DFT results

We ran r²SCAN on Zn₄V₂O₉ (space group P2₁, no. 4) and found that its strongest IR peak position is 748 cm⁻¹, its intensity of the strongest IR band is 1727 km/mol, its total integrated IR intensity is 11683 km/mol and its highest infrared-active longitudinal optical mode frequency is 987 cm⁻¹.

We ran r²SCAN on KBePO₄ (potassium beryllium phosphate) (space group Pna2₁, no. 33) and found that its strongest IR peak position is 1025 cm⁻¹, its intensity of the strongest IR band is 630 km/mol, its total integrated IR intensity is 4896 km/mol and its highest infrared-active longitudinal optical mode frequency is 1257 cm⁻¹.

We ran r2SCAN+rVV10 and r2SCAN on HgCd2Se2S (space group Cmc21) and found that its strongest IR peak position is 165 cm⁻¹, its intensity of the strongest IR band is 246 km/mol, its total integrated IR intensity is 1369 km/mol and its highest infrared-active longitudinal optical mode frequency is 290 cm⁻¹.

We ran r²SCAN on SrPtO₃ (space group Cmcm, no. 63) and found that its strongest IR peak position is 490 cm⁻¹, its intensity of the strongest IR band is 1308 km/mol, its total integrated IR intensity is 2999 km/mol and its highest infrared-active longitudinal optical mode frequency is 651 cm⁻¹.

When ZnInAlTeSe₃ (space group P1, no. 1) is calculated with r2SCAN+rVV10 and r2SCAN, the strongest IR peak position is 336 cm⁻¹, the intensity of the strongest IR band is 329 km/mol, the total integrated IR intensity is 1618 km/mol and the highest infrared-active longitudinal optical mode frequency is 373 cm⁻¹.

We ran r2SCAN+rVV10 and PBEsol+U on NiGa₂Se₄ (space group P3̄m1, no. 164) and found that its strongest IR peak position is 206 cm⁻¹, its intensity of the strongest IR band is 691 km/mol, its total integrated IR intensity is 928 km/mol and its highest infrared-active longitudinal optical mode frequency is 312 cm⁻¹.

We ran r2SCAN and HSE06 on perovskite copper selenite (space group Pnma, no. 62) and found that its strongest IR peak position is 697 cm⁻¹, its intensity of the strongest IR band is 850 km/mol, its total integrated IR intensity is 2787 km/mol and its highest infrared-active longitudinal optical mode frequency is 844 cm⁻¹.

We ran r2SCAN and HSE06 on Sr₇Ir₄O₁₉ (space group P1̄, no. 2) and found that its strongest IR peak position is 568 cm⁻¹, its intensity of the strongest IR band is 3489 km/mol, its total integrated IR intensity is 30645 km/mol and its highest infrared-active longitudinal optical mode frequency is 796 cm⁻¹.